Simulation summary

| Formula | Theory | Remark | Result |
|---|---|---|---|
| amorphous SiO2/largely crystalline HfO2 with an oxide layer of Sr | r2SCAN with HSE06's opening | a learned potential made the glass | calculated slab bandgap 4.649 eV |
| RhTe (10-10) deposited on cubic CdS (110) | r2SCAN+rVV10 | this method failed a lab check: work of separation | interfacial work of separation 0.81 J/m2 |
| Zr5Al3C (0001)/Na2Se (111) interface | r2SCAN+rVV10 with HSE06 band edges | this method failed a lab check: a barrier's change between two metals on one substrate | Schottky barrier to the conduction band 0.42 eV; Schottky barrier to the valence band 2.53 eV |
| 4H-SiC covered by a-Sn0.6Ta0.4O2.2 | r2SCAN | a learned potential made the glass | dielectric film density 6.333 g/cm3; optical dielectric constant of the insulator 3.767 |